First-principles data

Within r²SCAN, Co2 Cu1 Ni2 Pt1 Si6 [Pm] (1 + 1 superlattice) is found to have an average bond length from Pt to its 10 closest atoms of 2.591 Å and an average bond length from Cu to its 10 closest atoms of 2.568 Å.
Within r²SCAN, Ag1 Al2 La1 Pd1 Pt1 [P2/m] (1 + 1 superlattice) is found to have an average bond length from Pt to its 10 closest atoms of 2.874 Å and an average bond length from Pd to its 10 closest atoms of 2.883 Å.